CsRbGeBr2Cl2 in I4mm was studied in DFT-LDA, where its elastic constant C13 equals 12.69 GPa, its elastic constant C33 equals 50.83 GPa, its elastic constant C44 equals 1.13 GPa, its Poisson's ratio (Hill average) equals 0.380, its longitudinal speed of sound in a polycrystal equals 2.924 km/s and its transverse speed of sound in a polycrystal equals 1.289 km/s.